r²SCAN gives strontium-substituted HfO2 in the ferroelectric o-phase (Pca21) with a cation doping level of 6.25%, a compensating vacancy concentration of 3.12% of O sites and sequential dopant filling of adjacent (001) cation layers (σ = 0, Hf30Sr2O62 simulation cell, monodomain, direction 1 = longest axis, direction 3 = +P defined from the fluorite structure) (remark: not checked against measurements) a d33 of -1.0 pm/V, a d31 of -2.0 pm/V, a d32 of -4.7 pm/V, a d15 of -3.1 pm/V, a d24 of 6.0 pm/V and an effective d33,f of a film clamped by its substrate, along c of -2.98 pm/V.

r2SCAN ΔSCF on r2SCAN+rVV10 geometries predicts that a C atom (in CH3; bonded to 3 H, and to Al of the surface) of reacted InMe3 (split into C2H6In (on F) and CH3 (on Al)) on a-Al2O3 (7.2 F/nm²) (at a coverage of 0.90/nm²) (remark: not checked against measurements; one small patch, and a learned potential made the glass; the surface is metastable, as it has a lower form; other products may be lower) has a ΔEB(C 1s) relative to gas-phase TMIn (C bound to 3 H and In) of 0.98 eV, an initial-state part of the C 1s shift (relative to C bonded to 3 H and In in gaseous InMe3) of 1.21 eV and a final-state (screening) part of the C 1s shift (relative to C bonded to 3 H and In in gaseous InMe3) of -0.23 eV.

r²SCAN predicts that H in an interstitial position in zincblende ZnSe has a nearest-neighbour H–Se distance, charge state +1 of 1.49 angstrom and a nearest-neighbour H–Zn distance, charge state -1 of 1.68 angstrom.

r2SCAN+rVV10 gives the reaction Ru(dmbd)(CO)3 → Ru(dmbd)(CO)2* + CO (Ru(dmbd)(CO)3 = tricarbonyl(2,3-dimethylbutadiene)ruthenium) at a full inhibitor layer of butylphosphonic acid (bound by BuPO3H2 + OH* → PC4H10O3* + H2O; 3.4 per nm²) on amorphous SiO2 with 4.1 OH per nm² (1.45 nm² cell) (remark: not checked against measurements; from a constrained structure, not a true saddle; one patch of a glass that a learned potential made; the slab has a lower form) a transition-state energy referenced to the reactants at infinite separation of 4.47 eV and a barrier height measured from the adsorbed state of 5.20 eV.

PBE0-D3(BJ)//ωB97X-D3(BJ) predicts that the gas-phase ion-pair formation e⁻ + Sn(tBu)(NMe2)3 → Sn(tBu)(NMe2)2⁺ + NMe2⁻ + e⁻ (remark: not checked against measurements) has a reaction threshold energy from thermochemistry at 0 K of 7.82 eV.

r²SCAN gives AlNi in Pm-3m, cubic (under uniaxial strain perpendicular to (100), in-plane lattice parameters fixed) (remark: run without spin, though a magnetic state lies lower at the highest stress; past the first instability in r2SCAN) a minimum Ni–Al distance at maximum stress among atoms that are neighbors in the unstrained crystal of 3.02 angstrom and a length of the longest original Ni–Al bond at the stress maximum of 3.02 angstrom.

transition-state theory on ωB97M-V//r2SCAN+rVV10 predicts that the reaction MoO2Br* + H2 → MoHO2* + HBr on non-crystalline Si3N4 with 4.3 NH2 and 4.3 NH groups per square nanometre and MoO2Br grafted onto N by reaction of MoO2Br2 with a surface N-H group (HBr released) (at a gas pressure of 10 Pa, in a 1.16 nm² simulation cell) (remark: not checked against measurements; its edge-sharing tetrahedra may be unusually reactive; one patch of a glass that a learned potential made; the adsorbed by-product has given its proton to another atom; the precursor's own reaction is doubtful; the slab has a lower form) has a log10 of the reverse rate constant in s⁻¹ at 250 °C of 6.4, an Arrhenius activation energy for product desorption into the gas phase at 250 °C of 0.67 eV and a log10 k_des (k_des in s⁻¹) for the gaseous product at 250 °C of 9.1.

a collision-limit estimate on r2SCAN-D4//PBE0-D3(BJ) predicts that the gas-phase reaction Hf(SiH3)(NMe2)3 → Hf(SiH3)(NMe2)2 + NMe2 (remark: not checked against measurements) has a log10 of the upper limit to the high-pressure-limit rate constant (s⁻¹) at 200 °C of -22.6, a log10 of the upper limit to the high-pressure-limit rate constant (s⁻¹) at 300 °C of -15.0 and a log10 of the upper limit to the high-pressure-limit rate constant (s⁻¹) at 400 °C of -9.7.

r2SCAN on r2SCAN+rVV10 geometries predicts that the reaction Si-Si + HF → Si-F + H-Si of one molecule with one Si-Si bond in SiOₓ glass (x = 1.75, simulated as Si40O70) (single site chosen for a low-energy TS: bond length 2.29 Å, Si under attack bound to 3 O and 1 Si, departing Si bound to 3 O and 1 Si with angles of 100°, 109° and 120° to that bond) (remark: not checked against measurements; the glass is a bond-switching model) has a pre-reactive complex energy relative to the separated reactants (free molecule and empty glass) of 0.25 eV.

RPBE at r2SCAN's lattice gives an In–C defect pair (In(Si)–C(i)) in c-Si (charge state -1, Cs symmetry) an average C–Si bond length (3 bonds of the defect C, 64-site supercell, single k-point) of 1.781 angstrom.

r2SCAN+rVV10 predicts that the reaction C2H5O* + H2O → EtOH + OH* at a full inhibitor layer of ethanol (bound by EtOH → C2H5O* + ½ H2; 5.7 per nm²) on clean Ru(0001) surface (cell footprint 1.57 nm²) (remark: this method missed its lab check on layers' densities and losses; a barrierless path may exist; includes a rearrangement of the surface) has a barrier height measured from the adsorbed state of 0.07 eV.

transition-state theory on r2SCAN+rVV10 predicts that the reaction O-H* + MoCl5 → O-MoCl4* + HCl at a full inhibitor layer of (dimethylamino)trimethylsilane (bound by SiMe3(NMe2) + H* → SiC3H9* + C2H7N; 3.0 per nm²) on hydroxylated monoclinic ZrO2(-111) facet bearing 4.5 bridging OH groups per square nanometer (at a gas pressure of 10 Pa, in a 1.33 nm² simulation cell) (remark: not checked against measurements; a surface atom is drawn up, over an unknown barrier; from a constrained structure, not a true saddle; other bonds change too; with estimated vibrations) has a log10 of the net rate per site in s⁻¹ at 250 °C, ignoring competing reactions of -19.8, a log10 of the net rate per site in s⁻¹ at 400 °C, ignoring competing reactions of -15.5 and a log10 of the net rate per site in s⁻¹ at 550 °C, ignoring competing reactions of -12.7.